{"formula": "ordered Sn0.25Si0.75", "sg": "No. 187", "case": "uniaxial strain ∥ [0001]: +1%", "xc": "r2SCAN", "avg. transverse strain εT [%]": -0.159}
{"formula": "Y2ZnIn", "sg": "No. 123", "case": "uniaxial strain ∥ [001]: +1.2%", "xc": "r2SCAN", "avg. transverse strain εT [%]": -0.449}